Calculated properties

- tetragonal P4mm BaTiO3(001) ferroelectric capacitor with Fe(001) electrodes under short-circuit boundary conditions, 17 cation layers, TiO2-terminated, bcc Fe strained to match the film, abrupt interfaces, single domain: RPBE on r2SCAN+rVV10 geometries (remark: the same calculation in r2SCAN+rVV10 missed its lab check; carriers spilled into the film in r2SCAN+rVV10, so barriers and fields reflect a pinned band edge, not the interface; includes any change in the interface's bonding) change in the electron barrier on polarization switching (pointing away from the electrode minus toward it) 0.28 eV
- NiCl2 (10-14), top Ni atom (originally bonded to 5 Cl) carrying 2 PEt3, simulation cell with a 1.44 nm² cross-section parallel to the surface: r2SCAN+rVV10 (remark: another spin state is close in energy) Bader charge of the Ni atom 0.57 e, total Bader charge of the ligands 0.72 e, outward displacement of the Ni atom 3.10 Å, length of the Ni atom's shortest bond to the surface 2.18 Å, number of the Ni atom's remaining bonds to the surface 1
- anatase TiO2 with 1 Y for Ti and 1 interstitial H in 16 formula units, lowest arrangement found, stress-free, space group Pm: r2SCAN+rVV10 (remark: not checked against measurements) effective coordination number of Y 5.9, largest displacement of Y from its ideal site 0.01 Å, largest displacement of O from its ideal site 0.56 Å, mean bond length of H 0.972 Å, shortest bond of H 0.972 Å, effective coordination number of H 1
- organosilicate glass (SiCOH) with CH3/Si = 2/3 (Si27C18O45H54 model), one CO2 molecule, most favorable site in one cell, center to nearest glass atom 2.54 Å before insertion, shortest contact after insertion 2.63 Å for O–H: r2SCAN on r2SCAN+rVV10 geometries (remark: not checked against measurements; the glass is a bond-switching model) solution energy (from the free gas, negative if bound) -0.21 eV
- Si2Cl6/TiSi2(021) adsorption system (C49 phase, Si outermost layer, axes ordered a < c < b): rev-vdW-DF2 zero-point energy change on adsorption 0.02 eV, net Bader charge on the adsorbate -0.08 e, work function change on adsorption (one adsorbate per 1.36 nm²) -0.05 eV, highest harmonic wavenumber of the adsorbate 583 cm-1
- amorphous indium gallium zinc oxide with an atomic ratio of In:Ga:Zn = 2:2:1, In atom (bonded to 5 O at 2.05 to 2.24 Å), defect-free, melt-quenched sample 2: r2SCAN (remark: such values missed their lab check, which had only other elements; a learned potential made the glass; the sign means little, as η is near 1) quadrupole coupling C_Q of ¹¹⁵In -154 MHz, field-gradient asymmetry η 0.93
- amorphous phase of InGaZnO4 (3 K/ps quench), In atom (bonded to 5 O; to 6 O without the defect; 3.67 Å from the defect) at interstitial H (charge -1; as a hydroxyl; nearest metals Ga at 2.4 Å, Ga at 2.4 Å, Zn at 2.5 Å, In at 3.1 Å and In at 3.2 Å): HSE06 on r2SCAN geometries (remark: such values missed their lab check, which had only other elements; a learned potential made the glass; metals trap two of the electrons, and in HSE06 such forms are almost never as stable as charge +1; includes a lasting rearrangement of the glass) quadrupole coupling C_Q of ¹¹⁵In -105 MHz
- Si(110) with a monolayer of H (one on each outermost Si atom), etch step (*Si)SiF3 + H2O(g) → *SiH + SiF3(OH)(g) (H2O breaking the last Si-Si back bond; once the site has reacted with 2 HF), computational cell spanning 1.25 nm² in the surface plane: transition-state theory on RPBE//r2SCAN+rVV10 (remark: r2SCAN+rVV10 missed its lab check on barriers) log10 of the rate of crossing the barrier in s⁻¹ (from the gas at 1 Torr, per free site, 25 °C) -19.1, log10 of the rate of crossing the barrier in s⁻¹ (from the gas at 1 Torr, per free site, 250 °C) -10.2, log10 of the rate of crossing the barrier in s⁻¹ (from the gas at 1 Torr, per free site, 600 °C) -5.3